First-principles data

According to HSE06, oxygen chemisorbed on a one-atom-thick platinum overlayer on the (111) face of iridium has an O adsorption energy at 1/4 ML coverage of -0.638 eV, an incremental adsorption energy of O from 1/4 to 1/2 ML coverage of -0.0615 eV, an adsorption energy E_ads of the O added between 1/2 and 1 ML of 1.28 eV and a ΔΦ at 1/4 ML of 0.57 eV.